r2SCAN+rVV10 gives In4Mg2Se3S5 [R3m, #160] a ΔEf of -0.99 eV/atom.
r2SCAN+rVV10 predicts that As2SO8 [Cc] has a magnetization M of 0.00 μB per atom.
DFT-HSE06 gives WTa2TiTl2O11 [C2/c, #15] a computed bandgap of 2.21 eV.
DFT-r2SCAN gives MgB12C2(101) [Imma, #74] a γ_surf of 2.60 J/m2.